Calculations on the reaction [C8H11O2Si]* + Ru(tmm)(CO)3 → [C8H11O2Si]Ru(tmm)(CO)2* + CO (Ru(tmm)(CO)3 = tricarbonyl(trimethylenemethane)ruthenium) at a full inhibitor layer of trimethoxy(phenyl)silane (bound by SiPh(OMe)3 + H* → SiC8H11O2* + CH4O; 2.1 per nm²), less one molecule per cell, on amorphous SiO2 with 4.1 OH per nm² (1.45 nm² cell) with r2SCAN+rVV10 (remark: an unconfirmed saddle; one patch of a glass that a learned potential made; the reference layer relaxed to a lower form; the slab has a lower form) yield a Bader charge of the reacting O atom at the transition state of -1.40 e, a Bader charge of the reacting Ru atom at the transition state of 0.87 e and a Bader charge of the reacting C atom at the transition state of 1.13 e.